compound & symmetry & case & functional & remark & energy of substitution [eV] \\
\hline
SnSi2N4 & Cc, monoclinic & O(N) center (site 2 of 4), on 1 of 16 sublattice sites & LAK & doubtful: it includes the strain energy of another functional's geometry & -1.1 \\
Sr5Au2Ag & Fmmm, orthorhombic & Ni(Au) center, on 1 of 8 sublattice sites & DFT (PBEsol) & - & 1.7 \\
Ba3La4O9 & R3, rhombohedral & P(O) center (site 3 of 3), on 1 of 18 sublattice sites & DFT (PBEsol) & - & 5.2 \\
cadmium diphosphide & Pna2_1, orthorhombic & Ga(P) center (site 2 of 2), on 1 of 16 sublattice sites & DFT-LDA & doubtful: it includes the strain energy of another functional's geometry & 1.2 \\
Ti2CrIr & P4/mmm, tetragonal & Ag(Ir) center, on 1 of 8 sublattice sites & r2SCAN+rVV10 & doubtful: the cells may be in different spin or electronic states, so their differences needn't come from the stated change & 1.9 \\
RuP3 & P-1 & Sn substituting for P (site 4 of 6), 1 in 36 & rev-vdW-DF2 & doubtful: it includes the strain energy of another functional's geometry & 2.5 \\
Mg2RhSn & P6_3/mmc, hexagonal & Pd(Rh) center, on 1 of 8 sublattice sites & HSE06 hybrid DFT & - & -0.1 \\
D022 TaPd3 & - & vanadium at the Pd position (site 1 of 2), on 1 of 27 sublattice sites & r2SCAN+D3(BJ) & doubtful: it includes the strain energy of another functional's geometry & 1.2 \\
Pb7HgTe8 & Pmmm & Bi substituting for Te (site 1 of 5), 1 in 16 & r2SCAN+rVV10 & - & 1.6 \\
Zn2Mo3O8 & P6_3mc, hexagonal & Pb(Zn) center (6-fold site), on 1 of 4 sublattice sites & r2SCAN meta-GGA & doubtful: this method may have relaxed the cell to another structure than the given one & 0.7 \\
CsCl-type cobalt monosilicide & - & Pd(Co) center, on 1 of 16 sublattice sites & N12 & - & 1.0 \\
La2MoO6 & I4_1/acd, tetragonal & W(Mo) center, on 1 of 4 sublattice sites & HSE06 hybrid DFT & - & -0.7 \\
Ag2Al & P4/nmm, tetragonal & Cu(Ag) center (next to 12 Ag), on 1 of 16 sublattice sites & r2SCAN+SOC & doubtful: it includes the strain energy of another functional's geometry & 0.4 \\
SrIr2B2 & Fddd, orthorhombic & C(B) center, on 1 of 12 sublattice sites & rev-vdW-DF2 & doubtful: it includes the strain energy of another functional's geometry & 1.6 \\
LiLa2FeO6 & R-3, rhombohedral & Ti(La) center, on 1 of 8 sublattice sites & r2SCAN meta-GGA & not the ground state & 2.4 \\
MgAu3Cu & C2/c, monoclinic & Sn(Mg) center, on 1 of 6 sublattice sites & WC & doubtful: it includes the strain energy of another functional's geometry & 1.2 \\
Mg2AgInTe4 & I-42m, tetragonal & Si(In) center, on 1 of 4 sublattice sites & PBEsol+D3(BJ) & doubtful: it includes the strain energy of another functional's geometry & 1.6 \\
Rb4CdCl6 & R-3c & Na substituting for Rb (8-fold site), 1 in 16 & r2SCAN+SOC & doubtful: it includes the strain energy of another functional's geometry & 0.9 \\
MgLaZnIn2 & I-4m2 & Si substituting for In, 1 in 10 & HSE06 hybrid DFT & - & 0.0 \\
scheelite-type barium tungstate & - & Ru(W) center, on 1 of 4 sublattice sites & DFT (PBEsol) & - & 6.3 \\
Zr2WTi2C5 & R3m, rhombohedral & B(C) center (next to 3 Ti and 3 W), on 1 of 20 sublattice sites & SOGGA & - & -0.2 \\
CaLaSe2 & I4_1/amd, tetragonal & P(Se) center, on 1 of 16 sublattice sites & optPBE-vdW & doubtful: it includes the strain energy of another functional's geometry & 0.5 \\
Bi4As3 & R-3m, rhombohedral & Pb(Bi) center (3-fold site), on 1 of 16 sublattice sites & r2SCAN+SOC & doubtful: it includes the strain energy of another functional's geometry & -0.3 \\
HfMoGe & P31m, trigonal & W(Hf) center, on 1 of 9 sublattice sites & r2SCAN meta-GGA & - & 1.7 \\